Compound; Space group; System; Functional; Remark; Result; expt.
C38-type MnAlGe; -; +2% [001] uniaxial strain; vdW-DF-cx; -; magnetic moment per atom 0.72 μ_B/atom; unstrained MnAlGe (Cu2Sb type, P4/nmm): saturation moment per atom = 0.567 μB
SrVAsO6; P312, no. 149; -; GGA-PBEsol; without LO-TO splitting; highest-frequency Γ mode without LO–TO splitting 716 cm⁻¹; -
HfIrCu2; P4/mmm, no. 123; -; GGA-PBEsol; -; "DOS within ~0.2 eV of E_F 0.734 states/eV per atom; mean Fermi speed 3.488 10⁵ m/s; Voigt–Reuss–Hill shear modulus 61.54 GPa; E_VRH 167.0 GPa; C11 274.1 GPa; C12 189.0 GPa"; -
NaTlFe2Se4; C2; -; GGA-PBEsol; -; "Voigt–Reuss–Hill shear modulus 6.74 GPa; E_VRH 18.69 GPa; max. atomic spin moment m_s 2.547 Bohr magnetons; Hill-averaged Poisson ratio 0.386; longitudinal wave velocity of the polycrystalline aggregate 2.514 km s⁻¹; polycrystalline transverse sound velocity 1.082 km s⁻¹"; -
In5P3As2; C2; -; MACE-MPA-0 (machine-learned potential); -; lowest zone-centre optic mode frequency (negative when imaginary) 67.27 cm⁻¹; -
SrSnS3; C2/m, no. 12; -; HSE; without LO-TO splitting; highest-frequency Γ mode without LO–TO splitting 364 cm⁻¹; -
ordered PbGe0.75Sn0.25; Cm, no. 8; -; v2-sregTM; -; calculated bandgap 0.00 eV; -
Li2RaSiS4; I-42m; -; r²SCAN+D4; -; E_form -1.62 eV per atom; -
HfTaVC2; C2, no. 5; -; HSE; -; mean atomic volume 12.9 A^3/atom; -
LaYInGa; P4mm, no. 99; -; rSCAN; -; E_form -0.64 eV per atom; -
ordered PtSi0.75Ge0.25; R3m, no. 160; -; LDA; doubtful; DOS within ~0.2 eV of E_F 0.193 states/eV per atom; -
Cu2SnCl6; R3, no. 146; (0001) in-plane biaxial strain of +3%, no out-of-plane cell relaxation; r²SCAN+D3(BJ); -; "strain energy E_s 8.141 meV/atom; average in-plane normal stress (+ tensile, − compressive) 1.766 GPa"; -
Rb2WOCl5; I4mm; +0.75% uniaxial strain along [001]; GGA-PBEsol; without LO-TO splitting; highest-frequency Γ mode without LO–TO splitting 949 cm⁻¹; -
Sr3PdAs4; Immm, no. 71; -; GGA-PBEsol; -; mean atomic volume 26.4 A^3/atom; -
SrMgIn3; I-4m2, no. 119; -; r²SCAN; -; electrical resistivity at 300 K 18.7 μΩ cm; -
LiNb3O8; C2/c, no. 15; -; GGA-PBEsol; -; E_form -2.69 eV per atom; -